1. InGaZnO$_4$ (amorphous), O atom (of a hydroxyl; neighbours Ga at 1.90 Å (which has 4 O), In at 2.29 Å (5 O); H at 0.985 Å; 0.98 Å from the defect) at interstitial H (charge +1; as a hydroxyl; nearest metals Ga at 2.4 Å, Zn at 2.5 Å, In at 2.7 Å, Ga at 2.8 Å and In at 3.1 Å): r2SCAN with a full core hole (remark: such values missed their lab check; a learned potential made the glass) shift of the onset of the O K-edge absorption (relative to the same atom without the defect) 1.88 eV, shift of the centroid of the O K-edge absorption (relative to the same atom without the defect) 0.89 eV